Simulation summary

- ordered TlAuSe<sub>0.5</sub>Te<sub>0.25</sub>S<sub>0.25</sub> (Imm2): HISS volume 30.4 Å³ per atom
- HIOSr (P6<sub>3</sub>mc), external pressure of 1.5 GPa: r²SCAN volume 21.9 Å³ per atom
- CsOsF6 (R-3), +1.5% uniaxial strain along [1-100]: r2SCAN+D3(BJ)-ATM volume 17.6 Å³ per atom
- AuBaCaSb (F-43m): r²SCAN volume 31.0 Å³ per atom